Calculated properties

Compound; System; Method; min. Ir-Ir bond distance [angstrom]; Longest Ir-Ir bond distance [angstrom]; Ir–S bond length to the adsorbate [angstrom]
clean Ir(111) surface; "surface Ir atom (bonded to 9 Ir, and to S of the adsorbate; 0.1 Å above the adsorbate-free surface's top heavy atom; one of 2 alike) beside intact adsorbed SO2, adsorbate coverage of 0.98 per nm²"; r²SCAN+rVV10; 2.68; 2.80; 2.27